1. unsupported 6-cation-layer ZrO2 (111) slab cleaved from the monoclinic P21/c phase, bare, 1 Ge_Zr per 49 Å² cell, dopants in the surface cation layer: LDA on r2SCAN+rVV10 geometries (remark: not checked against measurements; includes a lasting rearrangement of the host) reaction energy for Ge doping that consumes rutile GeO2 and yields monoclinic ZrO2 0.340 eV per Ge, Δ(E_vac,near − E_vac,far) on doping (faces near to and far from the dopants) 0.38 eV